First-principles data

RuAsS (space group P21) | evGW@r2SCAN | theoretical bandgap energy: 1.64 eV; vs lab value: RuAsS (arsenopyrite type, P21/c): optical gap 1.2 eV (298 K, approximate, diffuse reflectance)